Q: What does DFT-HSE06 give for a (100)-oriented surface of La2TaN3O (space group Immm) (7.9 Å thick)?
A: The ionization energy is 3.41 eV.

Q: What does DFT-PBEsol give for a (010) thin film of ferrous pyrophosphate (thickness ≈ 12 Å, Co substituted for the outermost Fe)?
A: The ionization energy is 5.19 eV.

Q: What does DFT-r2SCAN give for a (010)-oriented surface of LiLa2O3H (space group Immm) (3.7 Å thick)?
A: The ionization energy is 4.79 eV.

Task: estimate the DFT-PBEsol result for the (010) surface of Pb4SnSe2Te3 (space group Imm2) (9.5 Å film).
Answer: ionization energy 4.36 eV